Calculated properties

crystal, symmetry, case, method, remark, result
NbNiSi, F-43m, -, r2SCAN, doubtful, "near-Fermi-level density of states (DOS, window half-width ≈ 0.4 eV) 0.802 states/eV per atom"
WMo2, C2/m, "substitutional Pb on the Mo site (next to 4 Mo and 4 W), doped with 25% lead", PBEsol, -, "near-Fermi-level density of states (DOS, window half-width ≈ 0.4 eV) 0.621 states/eV per atom"
Ti5V3Si8, Cmmm, "neutral Ti vacancy (site 1 of 3), periodic cell with 32 atoms", r2SCAN, -, "near-Fermi-level density of states (DOS, window half-width ≈ 0.4 eV) 0.632 states/eV per atom"
NiAs-type chromium(II) telluride(11-20) surface, -, 4.0 Å thick, LDA, -, "near-Fermi-level density of states (DOS, window half-width ≈ 0.4 eV) 0.909 states/eV per atom; spin polarisation near the Fermi level 8.51 %; largest atomic spin magnetic moment 3.003 μ_B"
MAX-phase Ti2AlN, -, "substitutional Ga on the Al site, doped with 12.5% gallium", TPSS, -, "near-Fermi-level density of states (DOS, window half-width ≈ 0.4 eV) 0.441 states/eV per atom"
simple cubic germanium, -, "substitutional Si atom, 1-in-32 replacement", PBEsol, -, "near-Fermi-level density of states (DOS, window half-width ≈ 0.4 eV) 0.463 states/eV per atom"
double perovskite Ba2FeMoO6, Fm-3m, "W substituting for Mo, 1 in 4", PBE, -, "near-Fermi-level density of states (DOS, window half-width ≈ 0.4 eV) 0.218 states/eV per atom; spin polarisation near the Fermi level -97.59 %; total spin moment per cell 16 μ_B; largest atomic spin magnetic moment 3.575 μ_B"
TaWSe4, P-6m2, "substitutional Te on the Se site (next to 3 Ta), 1-in-16 replacement", rev-vdW-DF2, -, "near-Fermi-level density of states (DOS, window half-width ≈ 0.4 eV) 0.367 states/eV per atom"
ordered In0.25Ga0.25Al0.5, Pm, -, LDA, -, "near-Fermi-level density of states (DOS, window half-width ≈ 0.4 eV) 0.388 states/eV per atom"
gamma-molybdenum monocarbide, P-6m2, -, PBE, -, "near-Fermi-level density of states (DOS, window half-width ≈ 0.4 eV) 0.224 states/eV per atom"
Y4InCu3, Im-3m, -, TPSS, -, "near-Fermi-level density of states (DOS, window half-width ≈ 0.4 eV) 0.884 states/eV per atom"
ordered Pt5InAs0.5P0.5, Pmmm, -, PBE, -, "near-Fermi-level density of states (DOS, window half-width ≈ 0.4 eV) 0.237 states/eV per atom"